Calculated properties

PBEsol run on Ti7VN8 [Fm-3m, No. 225] finished: formation enthalpy = -1.83 eV atom⁻¹
r²SCAN run on Hf3TaO [Pm-3m, No. 221] finished: formation enthalpy = -1.08 eV atom⁻¹
r2SCAN+rVV10 run on Sc2MoO6 [P321] finished: formation enthalpy = -3.14 eV atom⁻¹
r²SCAN run on Ta2BeB [P2_1/m, No. 11] finished: formation enthalpy = -0.64 eV atom⁻¹
r2SCAN+rVV10 run on Ce2Te5 [Cmcm] finished: formation enthalpy = -1.32 eV atom⁻¹
r²SCAN run on CeIr3Si2 [Imma, No. 74] finished: formation enthalpy = -1.02 eV atom⁻¹
r²SCAN run on CuIr2O6 [P321, No. 150] finished: formation enthalpy = -0.77 eV atom⁻¹
r2SCAN+rVV10 run on CsTaI6 [C2/c] finished: formation enthalpy = -0.88 eV atom⁻¹
r2SCAN+rVV10 run on CaZn2F6 [Pbcn, No. 60] finished: formation enthalpy = -3.17 eV atom⁻¹
r²SCAN run on Ag2Ga2TeSe3 [C2] finished: formation enthalpy = -0.48 eV atom⁻¹
r²SCAN run on Tm2GaTe [Cmcm, No. 63] finished: formation enthalpy = -1.13 eV atom⁻¹
r2SCAN+rVV10 run on CuUF6 [R-3, No. 148] finished: formation enthalpy = -3.16 eV atom⁻¹
r2SCAN+rVV10 run on HfGeSe [P4/nmm] finished: formation enthalpy = -1.09 eV atom⁻¹
HSE06+D3 run on Ta3TeI7 [P63mc] finished: formation enthalpy = -0.55 eV atom⁻¹
PBEsol run on Zr4GaC2 [Cmcm, No. 63] finished: formation enthalpy = -0.78 eV atom⁻¹
r2SCAN+U+rVV10 run on haydeeite (Cu3Mg(OH)6Cl2) finished: formation enthalpy = -1.25 eV atom⁻¹